Computed values

1. monoclinic hafnium dioxide (P21/c, no. 14), C–C complex (CO–CO), charge -1, spin 1/2, on the O site with 4 Hf at a mean 2.20 Å and the O site with 3 Hf at a mean 2.08 Å, about C1 symmetry, nucleus: O with 3 Hf at 2.02 to 2.14 Å, 2.97 Å from the atom with the most spin: HSE06 principal ¹⁷O hyperfine value (smallest in size) -1.73 MHz, principal ¹⁷O hyperfine value (middle in size) -1.82 MHz, principal ¹⁷O hyperfine value (largest in size) -11.7 MHz, core-polarization part of the isotropic ¹⁷O hyperfine coupling 2.45 MHz
2. α-quartz silicon(IV) oxide (P3221, no. 154), B–Cu complex (B_Si–Cu_i), charge +1, spin 1/2, about C1 symmetry, nucleus: O with 1 B at 1.59 Å, 1 Si at 1.65 Å and 1 Cu at 1.84 Å, 1.84 Å from the atom with the most spin: HSE06 principal ¹⁷O hyperfine value (smallest in size) -17.6 MHz, principal ¹⁷O hyperfine value (middle in size) -17.6 MHz, principal ¹⁷O hyperfine value (largest in size) -65.9 MHz, core-polarization part of the isotropic ¹⁷O hyperfine coupling 12.1 MHz
3. cassiterite (tin(IV) oxide), vacancy–H complex (V_Sn–H_i), charge -2, spin 1/2, about C1 symmetry, nucleus: O with 3 Sn at 2.07 to 2.08 Å, 2.65 Å from the atom with the most spin: HSE06 principal ¹⁷O hyperfine value (smallest in size) -0.16 MHz, principal ¹⁷O hyperfine value (middle in size) -0.83 MHz, principal ¹⁷O hyperfine value (largest in size) -33.2 MHz, core-polarization part of the isotropic ¹⁷O hyperfine coupling 8.86 MHz
4. hafnium zirconate (HfZrO4) (Pc, no. 7), substitutional Cu on the Hf site (CuHf), polar orthorhombic phase, Hf and Zr in alternate (001) planes, charge +2, spin 3/2, about C1 symmetry, nucleus: O with 2 Hf at 2.09 to 2.14 Å, 1 O at 2.19 Å and 1 Zr at 2.19 Å, 5.66 Å from the atom with the most spin: HSE06 (remark: a lower, rearranged state exists) principal ¹⁷O hyperfine value (smallest in size) -0.13 MHz, principal ¹⁷O hyperfine value (middle in size) -0.34 MHz, principal ¹⁷O hyperfine value (largest in size) -58.5 MHz, core-polarization part of the isotropic ¹⁷O hyperfine coupling 16.6 MHz
5. β-gallia, C–C complex (CO–CO), charge -1, spin 1/2, on the O site with 3 Ga at a mean 1.87 Å and the O site with 3 Ga at a mean 1.87 Å, about C2h symmetry, nucleus: O with 4 Ga at 1.86 to 2.25 Å, 2.8 Å from the atom with the most spin, mean of 4 alike: HSE06 principal ¹⁷O hyperfine value (smallest in size) -0.97 MHz, principal ¹⁷O hyperfine value (middle in size) 2.82 MHz, principal ¹⁷O hyperfine value (largest in size) 3.18 MHz, core-polarization part of the isotropic ¹⁷O hyperfine coupling 0.86 MHz
6. zincite (zinc monoxide), substitutional Cu on the Zn site (CuZn), charge +1, spin 1, about C1 symmetry, nucleus: O with 1 Cu at 1.88 Å and 3 Zn at 2.00 to 2.05 Å, 1.88 Å from the atom with the most spin: HSE06 principal ¹⁷O hyperfine value (smallest in size) 0.63 MHz, principal ¹⁷O hyperfine value (middle in size) -7.16 MHz, principal ¹⁷O hyperfine value (largest in size) -45.7 MHz, core-polarization part of the isotropic ¹⁷O hyperfine coupling 15.2 MHz
7. indium gallium zinc oxide (InGaZnO4) (P2/m, no. 10), N interstitial (N_i), Ga and Zn ordered in rows, charge +1, spin 1, about Cs symmetry, nucleus: O with 2 Ga at 1.87 to 2.06 Å and 2 Zn at 1.98 to 1.99 Å, 3.57 Å from the atom with the most spin: HSE06 (remark: this charge is never the stable one) principal ¹⁷O hyperfine value (smallest in size) -1.68 MHz, principal ¹⁷O hyperfine value (middle in size) -2.33 MHz, principal ¹⁷O hyperfine value (largest in size) -5.79 MHz, core-polarization part of the isotropic ¹⁷O hyperfine coupling 1.07 MHz
8. zircon-type hafnium(IV) silicate, substitutional Ge on the Hf site (GeHf), charge -1, spin 1/2, about C2v symmetry, nucleus: O with 1 Si at 1.60 Å and 1 Hf at 2.01 Å, 2.64 Å from the atom with the most spin, mean of 2 alike: HSE06 (remark: this charge is never the stable one) principal ¹⁷O hyperfine value (smallest in size) -5.88 MHz, principal ¹⁷O hyperfine value (middle in size) -5.88 MHz, principal ¹⁷O hyperfine value (largest in size) -18.5 MHz, core-polarization part of the isotropic ¹⁷O hyperfine coupling 3.08 MHz
9. corundum (aluminium oxide), F–vacancy complex (FO–VAl), charge -1, spin 1/2, about C1 symmetry, nucleus: O with 4 Al at 1.86 to 2.08 Å, 2.3 Å from the atom with the most spin: HSE06 principal ¹⁷O hyperfine value (smallest in size) -9.94 MHz, principal ¹⁷O hyperfine value (middle in size) -10.1 MHz, principal ¹⁷O hyperfine value (largest in size) -75.5 MHz, core-polarization part of the isotropic ¹⁷O hyperfine coupling 17.8 MHz
10. monoclinic ZrO2 (P21/c), vacancy of O next to a vacancy of O, charge +1, spin 1/2, on the O site with 4 Zr at a mean 2.21 Å and the O site with 3 Zr at a mean 2.09 Å, about C1 symmetry, nucleus: O with 3 Zr at 2.06 to 2.12 Å, 3.63 Å from the atom with the most spin: HSE06 principal ¹⁷O hyperfine value (smallest in size) -4.53 MHz, principal ¹⁷O hyperfine value (middle in size) -4.63 MHz, principal ¹⁷O hyperfine value (largest in size) -12.8 MHz, core-polarization part of the isotropic ¹⁷O hyperfine coupling 1.99 MHz
11. rutile titanium(IV) oxide, O monovacancy (VO), charge +1, spin 1/2, about Cs symmetry, nucleus: O with 3 Ti at 1.87 to 2.05 Å, 2.05 Å from the atom with the most spin: HSE06 (remark: the defect's images may have set the spin's place; its structure isn't quite that of the measured centre) principal ¹⁷O hyperfine value (smallest in size) 1.46 MHz, principal ¹⁷O hyperfine value (middle in size) 6.61 MHz, principal ¹⁷O hyperfine value (largest in size) 7.64 MHz, core-polarization part of the isotropic ¹⁷O hyperfine coupling -1.20 MHz
12. bixbyite indium sesquioxide (Ia-3, no. 206), N–Si complex (NO–SiIn), charge +3, spin 1/2, on the In site with 6 O at a mean 2.19 Å, about C1 symmetry, nucleus: O with 1 N at 1.36 Å and 2 In at 2.31 to 2.35 Å, 1.36 Å from the atom with the most spin: HSE06 principal ¹⁷O hyperfine value (smallest in size) 12.0 MHz, principal ¹⁷O hyperfine value (middle in size) 16.2 MHz, principal ¹⁷O hyperfine value (largest in size) -92.5 MHz, core-polarization part of the isotropic ¹⁷O hyperfine coupling 28.2 MHz